Calculated properties

| formula | symmetry | case | functional | remark | result |
|---|---|---|---|---|---|
| Cd3S2Se | R3 | Sb substituting for Se (site 2 of 2), 1 in 4 | hybrid DFT (HSE06) | doubtful: a hybrid seldom loses a moment, so this one has probably kept a false state from its start | calculated largest gap near E_F 1.051 eV; calculated electronic gap between occupied and empty levels 0.000 eV; net spin magnetic moment per cell 0.000 μB; maximum site-projected spin moment 0.000 μB |
| Cr2Co | I4/mmm, tetragonal | (101) face, 9.4-Å-thick slab | DFT (r2SCAN) | - | nearest-neighbor distance averaged over all atoms 2.337 Å; distance between the top and bottom atomic planes of the slab 8.248 Å; closest atom–atom distance 2.204 Å |
| CsMgAgS2 | Cmme, orthorhombic | neutral Mg vacancy, periodic cell with 30 atoms | DFT (r2SCAN) | doubtful: the moment doesn't fit the electron count, so bands are partly filled on this k-mesh | calculated largest gap near E_F 2.841 eV; calculated electronic gap between occupied and empty levels 0.000 eV |
| WReSe3S | - | sheet | SCAN | doubtful | electron work function 4.13 eV |
| NbV3Cr2Co2 | I4mm, tetragonal | - | DFT (PBEsol) | - | mean atomic volume 12.3 Å³/atom |
| NaCu2H2Se2O10 | C2/m, monoclinic | - | PBEsol+DMFT | - | long-time d-shell moment in the paramagnet (maximum over sites) 0.475 μB; largest instantaneous d-shell moment m_inst 0.903 μB |
| MnPt4Pd3 | I4/mmm, tetragonal | neutral O interstitial, periodic cell with 32 atoms | vdW-DF-C09 | - | average DOS within approximately ±0.4 eV of the Fermi level 1.105 states/eV per atom; spin polarization near the Fermi level 15.61 %; net spin magnetic moment per cell 17.35 μB; maximum site-projected spin moment 3.850 μB |
| L21 TiPd2Al | - | (110) face, 10.9-Å-thick slab | r²SCAN+SOC | - | average DOS within approximately ±0.2 eV of the Fermi level 0.695 states/eV per atom |
| CoS2 | Pa-3 | (001) surface, 10.8 Å film | DFT (PBEsol) | - | surface energy γ 0.52 J m⁻² |
| wadsleyite (Mg2SiO4) | - | Bi dopant on a Si site, 1 in every 4 substituted | WC | doubtful: it includes the strain energy of another functional's geometry | substitution energy 7.27 eV |
| MnFeSi | P3m1, trigonal | neutral Mn vacancy (8-fold site), periodic cell with 36 atoms | DFT (r2SCAN) | not the ground state; doubtful: the moment doesn't fit the electron count, so bands are partly filled on this k-mesh | net spin magnetic moment per cell 11.16 μB; maximum site-projected spin moment 3.042 μB |
| wolframite-type InVO4 | P2/c | Te substituting for In, 1 in 4 | DFT (r2SCAN) | - | unit cell dimension a 4.784 Å; unit-cell edge length b 5.619 Å; lattice constant c 5.046 Å; doped-site bond distance d_avg, averaged over the 6 nearest neighbours 2.226 Å; volume change per atom 2.786 % |
| Cs3AuO | P63/mmc, hexagonal | neutral Cs vacancy, relative to the pure elements, supercell of 30 atoms | DFT (r2SCAN) | - | formation energy 2.37 eV |
| La2IrPt3Ga4 | C222 | Pb substituting for Ga (site 2 of 3), 1 in 12 | HISS | - | average DOS within approximately ±0.4 eV of the Fermi level 0.408 states/eV per atom |
| Sr2ScSbO6 | C2/m, monoclinic | Sn dopant on a Sb site, 1 in every 4 substituted | DFT (r2SCAN) | - | calculated largest gap near E_F 4.490 eV; calculated electronic gap between occupied and empty levels 0.000 eV |
| BeZnI4 | C2, monoclinic | S dopant on an I site, 1 in every 24 substituted | HISS | - | calculated largest gap near E_F 2.379 eV; calculated electronic gap between occupied and empty levels 2.122 eV; net spin magnetic moment per cell 1 μB; maximum site-projected spin moment 0.486 μB |
| TiHf2TaSe8 | P2/m, monoclinic | Cl dopant on a Se site (site 2 of 4), 1 in every 16 substituted | r²SCAN+D3(BJ) | doubtful: a reported test of magnetic order or of stability may not show what is said of it | average DOS within approximately ±0.4 eV of the Fermi level 0.282 states/eV per atom |
| MgZn3In4As4Se4 | R3m, rhombohedral | - | DFT (r2SCAN) | - | direction-averaged hole mass m_h (harmonic mean) 0.149 m0; ΔH_mix relative to ZnInAsSe (R3m) and MgInAsSe (R3m) 2.237 meV per atom |
| BaCN2 | R-3c | Al substituting for C, 1 in 12 | PET-OMat-S+D3(BJ) (machine-learned potential) | - | substitution energy 2.98 eV |
| PtSbSe | Pmn21, orthorhombic | (010) face, 5.2-Å-thick slab | hybrid DFT (HSE06) | - | calculated bandgap energy 0.00 eV |
| Ca2In2S5 | P-3m1, trigonal | sheet, 2 monolayers | rVV10 | - | calculated bandgap energy 0.57 eV |
| kotulskite (PdTe) | P63/mmc, hexagonal | - | DFT (PBEsol) | - | average DOS within approximately ±0.2 eV of the Fermi level 0.494 states/eV per atom; average v_F 6.048 10⁵ m/s |
| YAuSi | P-62m, hexagonal | (10-10) face, 6.0-Å-thick slab | DFT (r2SCAN) | - | average DOS within approximately ±0.2 eV of the Fermi level 0.484 states/eV per atom |
| Bi5SbS3Te6 | Cm, monoclinic | sheet, 2 monolayers | HSE06+D3(BJ) | doubtful | conduction band minimum below the vacuum level 4.35 eV |